Q: What does PBEsol give for CsInBiH in P3m1, no. 156?
A: The elastic stiffness constant C<sub>44</sub> is 12.33 GPa, the Poisson's ratio (Voigt–Reuss–Hill average) is 0.266, the longitudinal sound speed in the polycrystalline material is 2.442 km s⁻¹, the polycrystalline transverse sound velocity is 1.378 km s⁻¹ and the θ<sub>D</sub> from elastic constants is 143.3 K.

Task: estimate the PET-OMat-S (machine-learned potential) result for ZnGeN<sub>2</sub> in R-3m, no. 166.
Answer: elastic stiffness constant C<sub>44</sub> 24.65 GPa, Poisson's ratio (Voigt–Reuss–Hill average) 0.339, longitudinal sound speed in the polycrystalline material 6.396 km s⁻¹, polycrystalline transverse sound velocity 3.161 km s⁻¹ and θ<sub>D</sub> from elastic constants 492.8 K

Task: estimate the SevenNet-0 (machine-learned potential) result for CdGaSbTe in R3m, no. 160.
Answer: elastic stiffness constant C<sub>44</sub> 10.00 GPa, Poisson's ratio (Voigt–Reuss–Hill average) 0.355, longitudinal sound speed in the polycrystalline material 2.920 km s⁻¹, polycrystalline transverse sound velocity 1.385 km s⁻¹ and θ<sub>D</sub> from elastic constants 144.1 K

Q: What does GFN1-xTB (tight binding) give for Sn<sub>3</sub>SiGe in R3m, no. 160?
A: The elastic stiffness constant C<sub>44</sub> is 16.43 GPa, the frequency of the highest optical mode at Γ in the computed cell is 376.3 cm^-1, the enthalpy of mixing ΔH<sub>mix</sub> from the R3m end members Sn<sub>3</sub>Ge<sub>2</sub> and Sn<sub>3</sub>Si<sub>2</sub> is -48.13 meV/atom, the Poisson's ratio (Voigt–Reuss–Hill average) is 0.361, the empirically estimated Vickers hardness is 2.968 GPa and the longitudinal sound speed in the polycrystalline material is 4.165 km s⁻¹.

Task: estimate the r2SCAN result for Ba<sub>2</sub>As in Fm-3m, no. 225.
Answer: elastic stiffness constant C<sub>44</sub> 7.87 GPa, Poisson's ratio (Voigt–Reuss–Hill average) 0.318, longitudinal sound speed in the polycrystalline material 3.077 km s⁻¹, polycrystalline transverse sound velocity 1.591 km s⁻¹ and θ<sub>D</sub> from elastic constants 154.8 K

Q: What does MACE-MPA-0+D3(BJ) (machine-learned potential) give for Ir<sub>3</sub>P<sub>3</sub>I<sub>5</sub>Cl in P31m, no. 157?
A: The elastic stiffness constant C<sub>44</sub> is 9.26 GPa, the frequency of the highest optical mode at Γ in the computed cell is 326.1 cm^-1 and the Poisson's ratio (Voigt–Reuss–Hill average) is 0.319.

Q: What does MACE-MPA-0 (machine-learned potential) give for YGa<sub>4</sub>AlAs<sub>6</sub> in P3m1, no. 156?
A: The elastic stiffness constant C<sub>44</sub> is 1.80 GPa and the Poisson's ratio (Voigt–Reuss–Hill average) is 0.410.

Task: estimate the PET-OMat-S (machine-learned potential) result for Mn4STe3 in R3m (remark: not the ground state).
Answer: elastic stiffness constant C<sub>44</sub> 7.83 GPa, Poisson's ratio (Voigt–Reuss–Hill average) 0.347, longitudinal sound speed in the polycrystalline material 3.018 km s⁻¹, polycrystalline transverse sound velocity 1.459 km s⁻¹ and θ<sub>D</sub> from elastic constants 158.4 K

Task: estimate the EAM (force field) result for PtAg<sub>2</sub>Cu<sub>3</sub> in P-6m2, no. 187.
Answer: elastic stiffness constant C<sub>44</sub> 25.70 GPa, Poisson's ratio (Voigt–Reuss–Hill average) 0.359, longitudinal sound speed in the polycrystalline material 3.640 km s⁻¹, polycrystalline transverse sound velocity 1.708 km s⁻¹ and θ<sub>D</sub> from elastic constants 236.4 K

Q: What does r2SCAN give for Na<sub>6</sub>O<sub>2</sub>S in P-31m, no. 162?
A: The elastic stiffness constant C<sub>44</sub> is 20.01 GPa, the frequency of the highest optical mode at Γ in the computed cell is 399.0 cm^-1, the Poisson's ratio (Voigt–Reuss–Hill average) is 0.278, the longitudinal sound speed in the polycrystalline material is 5.222 km s⁻¹, the polycrystalline transverse sound velocity is 2.895 km s⁻¹ and the θ<sub>D</sub> from elastic constants is 352.7 K.

Q: What does r2SCAN give for Mn<sub>3</sub>Co in Pm-3m, no. 221 (remark: doubtful)?
A: The elastic stiffness constant C<sub>44</sub> is 237.1 GPa, the Poisson's ratio (Voigt–Reuss–Hill average) is 0.296, the longitudinal sound speed in the polycrystalline material is 7.450 km s⁻¹, the polycrystalline transverse sound velocity is 4.013 km s⁻¹ and the θ<sub>D</sub> from elastic constants is 613.7 K.

Q: What does PET-OMat-S (machine-learned potential) give for MgCd<sub>2</sub>Zn<sub>2</sub>Te<sub>5</sub> in R3m, no. 160?
A: The elastic stiffness constant C<sub>44</sub> is 13.30 GPa, the Poisson's ratio (Voigt–Reuss–Hill average) is 0.319, the longitudinal sound speed in the polycrystalline material is 3.332 km s⁻¹, the polycrystalline transverse sound velocity is 1.717 km s⁻¹ and the θ<sub>D</sub> from elastic constants is 178.0 K.

Task: estimate the PET-OMat-S (machine-learned potential) result for Ba<sub>3</sub>Sc<sub>2</sub>S<sub>6</sub> in I4/mmm, no. 139.
Answer: elastic stiffness constant C<sub>44</sub> 16.67 GPa, Poisson's ratio (Voigt–Reuss–Hill average) 0.299, longitudinal sound speed in the polycrystalline material 4.563 km s⁻¹, polycrystalline transverse sound velocity 2.441 km s⁻¹ and θ<sub>D</sub> from elastic constants 266.8 K

Q: What does MACE-MPA-0 (machine-learned potential) give for TiTaWAg in P4mm, no. 99?
A: The elastic stiffness constant C<sub>44</sub> is 75.70 GPa, the Poisson's ratio (Voigt–Reuss–Hill average) is 0.318, the longitudinal sound speed in the polycrystalline material is 4.300 km s⁻¹, the polycrystalline transverse sound velocity is 2.221 km s⁻¹ and the θ<sub>D</sub> from elastic constants is 286.7 K.

Q: What does MACE-MPA-0 (machine-learned potential) give for NiGa2S4 in I-4?
A: The elastic stiffness constant C<sub>44</sub> is 25.29 GPa, the Poisson's ratio (Voigt–Reuss–Hill average) is 0.298, the longitudinal sound speed in the polycrystalline material is 4.004 km s⁻¹, the polycrystalline transverse sound velocity is 2.147 km s⁻¹ and the θ<sub>D</sub> from elastic constants is 261.2 K.

Q: What does PET-OMat-S (machine-learned potential) give for TaHfMo<sub>4</sub> in P-3m1, no. 164?
A: The elastic stiffness constant C<sub>44</sub> is 79.52 GPa, the Poisson's ratio (Voigt–Reuss–Hill average) is 0.347, the longitudinal sound speed in the polycrystalline material is 4.958 km s⁻¹, the polycrystalline transverse sound velocity is 2.402 km s⁻¹ and the θ<sub>D</sub> from elastic constants is 313.0 K.

Task: estimate the MACE-MPA-0 (machine-learned potential) result for V<sub>6</sub>Mo in R-3, no. 148.
Answer: elastic stiffness constant C<sub>44</sub> 61.16 GPa, Poisson's ratio (Voigt–Reuss–Hill average) 0.409, longitudinal sound speed in the polycrystalline material 5.912 km s⁻¹, polycrystalline transverse sound velocity 2.325 km s⁻¹ and θ<sub>D</sub> from elastic constants 327.8 K

Task: estimate the MACE-MPA-0 (machine-learned potential) result for LuCoBN in P4/nmm.
Answer: elastic stiffness constant C<sub>44</sub> 111.4 GPa, Poisson's ratio (Voigt–Reuss–Hill average) 0.280, longitudinal sound speed in the polycrystalline material 5.965 km s⁻¹, polycrystalline transverse sound velocity 3.300 km s⁻¹ and θ<sub>D</sub> from elastic constants 499.0 K

Task: estimate the SevenNet-l3i5 (machine-learned potential) result for NaZnAsO<sub>4</sub> in I-4, no. 82.
Answer: elastic stiffness constant C<sub>44</sub> 26.63 GPa, Poisson's ratio (Voigt–Reuss–Hill average) 0.306, longitudinal sound speed in the polycrystalline material 4.093 km s⁻¹, polycrystalline transverse sound velocity 2.162 km s⁻¹ and θ<sub>D</sub> from elastic constants 290.2 K

Task: estimate the EAM (force field) result for W3Mo3Al2 in P-4m2 (remark: doubtful: it relaxed to a cell whose proportions differ from the given one's by over 8%).
Answer: elastic stiffness constant C<sub>44</sub> 89.91 GPa, Poisson's ratio (Voigt–Reuss–Hill average) 0.320, longitudinal sound speed in the polycrystalline material 5.435 km s⁻¹, polycrystalline transverse sound velocity 2.795 km s⁻¹ and θ<sub>D</sub> from elastic constants 368.3 K

Task: estimate the PET-OMat-S (machine-learned potential) result for Na<sub>2</sub>Li<sub>2</sub>SSe in P4mm, no. 99.
Answer: elastic stiffness constant C<sub>44</sub> 22.74 GPa, Poisson's ratio (Voigt–Reuss–Hill average) 0.215, longitudinal sound speed in the polycrystalline material 5.014 km s⁻¹, polycrystalline transverse sound velocity 3.022 km s⁻¹ and θ<sub>D</sub> from elastic constants 372.5 K

Task: estimate the PET-OMAD-S (machine-learned potential) result for GaAl<sub>3</sub>Sb<sub>4</sub> in P-4m2, no. 115.
Answer: elastic stiffness constant C<sub>44</sub> 37.04 GPa, Poisson's ratio (Voigt–Reuss–Hill average) 0.250, empirically estimated Vickers hardness 4.294 GPa, longitudinal sound speed in the polycrystalline material 4.323 km s⁻¹, polycrystalline transverse sound velocity 2.495 km s⁻¹ and θ<sub>D</sub> from elastic constants 268.5 K

Q: What does PET-MAD-S 1.6 (machine-learned potential) give for TaRu<sub>5</sub>Al<sub>4</sub> in P4/mmm, no. 123?
A: The elastic stiffness constant C<sub>44</sub> is 107.7 GPa, the Poisson's ratio (Voigt–Reuss–Hill average) is 0.266, the longitudinal sound speed in the polycrystalline material is 6.112 km s⁻¹, the polycrystalline transverse sound velocity is 3.453 km s⁻¹ and the θ<sub>D</sub> from elastic constants is 476.1 K.

Q: What does MACE-MPA-0 (machine-learned potential) give for Ba<sub>3</sub>Zr<sub>2</sub>PbO<sub>9</sub> in P-3m1, no. 164?
A: The elastic stiffness constant C<sub>44</sub> is 76.03 GPa, the Poisson's ratio (Voigt–Reuss–Hill average) is 0.270, the longitudinal sound speed in the polycrystalline material is 5.859 km s⁻¹, the polycrystalline transverse sound velocity is 3.287 km s⁻¹ and the θ<sub>D</sub> from elastic constants is 434.6 K.

Task: estimate the PBEsol result for Cs<sub>2</sub>GeF<sub>4</sub>Br<sub>2</sub> in I4/mmm, no. 139.
Answer: elastic stiffness constant C<sub>44</sub> 2.19 GPa, frequency of the highest optical mode at Γ in the computed cell 553.8 cm^-1, Poisson's ratio (Voigt–Reuss–Hill average) 0.366, longitudinal sound speed in the polycrystalline material 2.221 km s⁻¹, polycrystalline transverse sound velocity 1.022 km s⁻¹ and θ<sub>D</sub> from elastic constants 112.2 K

Q: What does MACE-MPA-0 (machine-learned potential) give for Ba2BO3Br in P-3m1?
A: The elastic stiffness constant C<sub>44</sub> is 13.28 GPa, the Poisson's ratio (Voigt–Reuss–Hill average) is 0.306, the longitudinal sound speed in the polycrystalline material is 3.790 km s⁻¹, the polycrystalline transverse sound velocity is 2.004 km s⁻¹ and the θ<sub>D</sub> from elastic constants is 239.1 K.

Q: What does PBEsol give for ScNi<sub>2</sub>Pb in Fm-3m, no. 225?
A: The elastic stiffness constant C<sub>44</sub> is 65.28 GPa, the Poisson's ratio (Voigt–Reuss–Hill average) is 0.346, the longitudinal sound speed in the polycrystalline material is 4.368 km s⁻¹, the polycrystalline transverse sound velocity is 2.121 km s⁻¹ and the θ<sub>D</sub> from elastic constants is 285.2 K.

Q: What does Stillinger-Weber (force field) give for Cd<sub>6</sub>ZnTe<sub>7</sub> in R3m, no. 160?
A: The elastic stiffness constant C<sub>44</sub> is 17.44 GPa, the Poisson's ratio (Voigt–Reuss–Hill average) is 0.305, the longitudinal sound speed in the polycrystalline material is 3.482 km s⁻¹, the polycrystalline transverse sound velocity is 1.845 km s⁻¹ and the θ<sub>D</sub> from elastic constants is 191.2 K.

Task: estimate the PET-OMat-S (machine-learned potential) result for NiGeO<sub>3</sub> in R3c, no. 161 (remark: not the ground state).
Answer: elastic stiffness constant C<sub>44</sub> 95.66 GPa, Poisson's ratio (Voigt–Reuss–Hill average) 0.270, longitudinal sound speed in the polycrystalline material 7.294 km s⁻¹, polycrystalline transverse sound velocity 4.098 km s⁻¹ and θ<sub>D</sub> from elastic constants 634.4 K

Q: What does PET-OMAD-S (machine-learned potential) give for Cd<sub>5</sub>S<sub>2</sub>Te<sub>3</sub> in I-4m2, no. 119?
A: The elastic stiffness constant C<sub>44</sub> is 20.21 GPa, the Poisson's ratio (Voigt–Reuss–Hill average) is 0.359, the longitudinal sound speed in the polycrystalline material is 3.450 km s⁻¹, the polycrystalline transverse sound velocity is 1.619 km s⁻¹ and the θ<sub>D</sub> from elastic constants is 174.4 K.

Task: estimate the SevenNet-l3i5 (machine-learned potential) result for NaHgBiF<sub>6</sub> in P3, no. 143.
Answer: elastic stiffness constant C<sub>44</sub> 22.25 GPa, Poisson's ratio (Voigt–Reuss–Hill average) 0.350, longitudinal sound speed in the polycrystalline material 3.698 km s⁻¹, polycrystalline transverse sound velocity 1.776 km s⁻¹ and θ<sub>D</sub> from elastic constants 248.4 K

Task: estimate the PET-MAD-S 1.6 (machine-learned potential) result for KNaSn<sub>2</sub>Bi<sub>2</sub> in P4mm, no. 99.
Answer: elastic stiffness constant C<sub>44</sub> 2.30 GPa, Poisson's ratio (Voigt–Reuss–Hill average) 0.433, longitudinal sound speed in the polycrystalline material 1.997 km s⁻¹, polycrystalline transverse sound velocity 0.685 km s⁻¹ and θ<sub>D</sub> from elastic constants 69.28 K